Computed values

We ran GGA-PBEsol on hexagonal MoN₂Nb (P-6m2) and found that its density is 8.838 g/cm³, its mean distance to the nearest neighbour is 2.183 Å, its lattice constant a is 2.867 Å, its lattice constant c is 11.45 Å and its mean distance from the Nb site to its 6 nearest neighbours is 2.208 Å.
When Ga4GeS8 (C2/m) is calculated with PBE+D3(BJ), the density is 3.740 g/cm³, the mean distance to the nearest neighbour is 2.309 Å, the lattice constant a is 15.60 Å, the lattice constant b is 3.621 Å, the lattice constant c is 11.61 Å and the β of the conventional cell is 124.6 °.
We ran GGA-PBE on rhombohedral CaO₆Ru₂Ti (R32) and found that its density is 5.778 g/cm³, its mean distance to the nearest neighbour is 1.982 Å, its lattice constant a is 5.508 Å, its lattice constant c is 12.67 Å and its mean distance from the Ti site to its 3 nearest neighbours is 1.927 Å.
When monoclinic Ge₂SSe (P2₁/m) is calculated with rev-vdW-DF2, the density is 4.790 g/cm³ and the mean distance to the nearest neighbour is 2.491 Å.
We ran GGA-PBEsol on rhombohedral Cr₃FeSi₄ (R3) and found that its density is 5.786 g/cm³, its mean distance to the nearest neighbour is 2.291 Å, its lattice constant a is 6.430 Å, its lattice constant c is 7.796 Å and its mean distance from the Fe site to its 13 nearest neighbours is 2.593 Å.
We ran GGA-PBEsol on rhombohedral AsGaPSb (R3m) and found that its density is 4.647 g/cm³, its mean distance to the nearest neighbour is 2.464 Å, its lattice constant a is 3.907 Å, its lattice constant c is 24.11 Å and its mean distance from the Sb site to its 4 nearest neighbours is 2.837 Å.
When orthorhombic HfO₆PbSr₂ (Pmm2) is calculated with GGA-PBEsol, the density is 7.516 g/cm³, the mean distance to the nearest neighbour is 2.166 Å, the lattice constant a is 4.141 Å, the lattice constant b is 8.305 Å, the lattice constant c is 4.220 Å and the mean distance from the Pb site to its 6 nearest neighbours is 2.114 Å.
When rhombohedral Pb₂STe₆Zn₅ (R3m) is calculated with GGA-PBE, the density is 5.681 g/cm³, the mean distance to the nearest neighbour is 2.702 Å, the lattice constant a is 4.334 Å, the lattice constant c is 82.95 Å and the mean distance from the Pb site to its 4 nearest neighbours is 3.140 Å.
We ran GGA-PBEsol on cubic GaIn₃N₄ (P-43m) (+1.2% biaxial strain in the (110) plane) and found that its density is 6.685 g/cm³, its mean distance to the nearest neighbour is 2.050 Å, its shortest distance from Ga to its first shell of neighbours is 1.980 Å, its longest distance from Ga to its first shell of neighbours is 1.990 Å and its strain normal to the (110) plane is -0.876 %.
When hexagonal AsCdTb (P-6m2) is calculated with GGA-PBEsol, the density is 8.500 g/cm³, the mean distance to the nearest neighbour is 2.814 Å, the lattice constant a is 4.510 Å, the lattice constant c is 3.841 Å and the mean distance from the Cd site to its 3 nearest neighbours is 2.604 Å.
We ran r²SCAN on orthorhombic GeHfSiZr (Pmmm) and found that its density is 8.324 g/cm³, its mean distance to the nearest neighbour is 2.720 Å, its lattice constant a is 3.769 Å, its lattice constant b is 3.924 Å, its lattice constant c is 4.997 Å and its mean distance from the Hf site to its 12 nearest neighbours is 3.009 Å.
When hexagonal tantalum ditelluride (P6₃mc) is calculated with PBE+D3(BJ), the density is 9.525 g/cm³, the mean distance to the nearest neighbour is 2.785 Å, the lattice constant a is 3.639 Å, the lattice constant c is 26.52 Å and the mean distance from the Te site to its 3 nearest neighbours is 2.787 Å. When TaTe2 (phase not stated) is measured, the density is 9.4 g/cm³ (monoclinic).